rhombohedral AgSbTe2; WC; incompressibility 67 GPa; vs observed: AgSbTe2 (Fm-3m): bulk modulus = 45 GPa
WCoNi6 (P4/mmm); PET-OMat-S (machine-learned potential); incompressibility 213 GPa